Computed values

Within r2SCAN+U, VSb2O5 (Pnma) is found to have an electron density of states mass of 2.4 m_e, an effective density of conduction states at 300 K of 9.4e+19 per cm³, a distance to the next conduction band of its spin of 0.00 eV, a hole mass of 12 m_e, a hole density of states mass of 13 m_e and an effective density of valence states at 300 K of 1.2e+21 per cm³.